Calculated properties

O2 adsorbed on the (010) surface of NiSi with mixed Ni/Si termination (lattice parameters b < a < c)
functional: detailed balance with unit sticking on rev-vdW-DF2
remark: this method missed its lab check on binding energies; some starts fell apart, so it may be short-lived
log10 of the desorption rate constant in s⁻¹ (200 °C): -18.0
log10 of the desorption rate constant in s⁻¹ (300 °C): -12.0
log10 of the desorption rate constant in s⁻¹ (400 °C): -7.8

gaseous Mo(O)HCl⁻, doublet, anion of: chlorohydridooxomolybdenum
functional: ωB97X-D3(BJ)
Hirshfeld charge on the Mo atom: 0.09 e
Hirshfeld charge on the O atom: -0.45 e
Hirshfeld charge on the H atom: -0.23 e
Hirshfeld charge on the Cl atom: -0.41 e
Hirshfeld spin population on the Mo atom: 0.97
Hirshfeld spin population on the O atom: -0.03

beta-N4Si3 (space group P63/m, no. 176), P-H pair (P_Si–H_i), net spin 0 μB at charge +2 and 1 μB at charge +1, in a metastable form at charge +2
functional: r²SCAN
remark: it has rearranged away from the named sites; one charge is never the lowest (negative U); the pair isn't bound at some charges; this method missed its lab check
transition level above valence band (+2/+1): 2.43 eV
transition level below conduction band (+2/+1): 2.56 eV

reaction Ru(EtCp)(dmpd)* → Ru(CH3C(CH)CHC(CH2)CH3)(EtCp)* + H* on Ru(0001) precovered with 0.6 dmpd per nm², 1.59 nm² cell, dmpd: 2,4-dimethylpentadienyl
functional: optB88-vdW//rev-vdW-DF2
remark: the same calculation in rev-vdW-DF2 missed its lab check on clean surfaces' barriers
activation barrier from the adsorbed reactant: 0.67 eV

baddeleyite (O2Zr), La substitutional on Zr (La_Zr), charge +2, spin 3/2, about C1 symmetry, nucleus: Zr with 7 O at 2.03 to 2.33 Å, 5.72 Å from the atom with the most spin
functional: HSE
remark: a lower, rearranged state exists; the isotropic part is numerically unsure by about 3 MHz; the isotropic part lacks core polarization
principal ⁹¹Zr hyperfine value (smallest in size): -1.36 MHz
principal ⁹¹Zr hyperfine value (middle in size): -1.44 MHz
principal ⁹¹Zr hyperfine value (largest in size): -5.64 MHz

alpha-quartz SiO2 (space group P3221), C on Si's site next to F on O's site, charge 0, C1 symmetry, local vibrational mode: the 2nd highest of 4, mainly a stretch of Si-F, in a phonon gap
functional: r²SCAN
remark: its lab check passed, but had no case like this
isotope shift of the harmonic wavenumber (³⁰Si in place of ²⁸Si at a Si 1.58 Å from the defect's F): -13.2 cm-1

Ru2Si (space group Pnma), randomly placed Si atoms on Ru sites, 6.2 per 100 lattice sites, or 9% of the Ru sites
functional: GGA-PBEsol
typical distance from Si to the nearest Si: 2.75 Å
typical distance from Si to the nearest Ru: 2.39 Å
typical distance from Ru to the nearest Ru: 2.69 Å

clean Si(001)-(2×1) with the top three layers replaced by Ge, reaction Si2H6(g) → SiH3* + SiH3* (dissociative adsorption; the two halves go to the two atoms of one dimer) at whichever two nearby dimer atoms give the lowest path (bare Ge and bare Ge), 2.36 nm² cell
functional: r²SCAN+rVV10
Si-Ge distance at the transition state (a bond that the reaction forms, shorter of two): 2.54 Å
Si-Ge distance at the transition state (a bond that the reaction forms, longer of two): 2.67 Å
Si-Si distance at the transition state (a bond that the reaction breaks): 2.57 Å
lower bound on the transition state's imaginary frequency: 193 cm-1